{"compound": "gallium phosphide", "system": "(S_P–O_P) defect complex, charge +1, spin 1/2, about Cs symmetry, nucleus: P with 4 Ga at 2.36 to 2.37 Å, 9.81 Å from the atom with the most spin", "method": "r²SCAN on HSE06 geometries", "remark": "this charge is never the stable one; the isotropic part lacks core polarization", "isotropic component of the phosphorus-31 hyperfine tensor [MHz]": 8.17, "anisotropic part of the ³¹P hyperfine tensor, (A∥ − a_iso)/2 [MHz]": 1.35}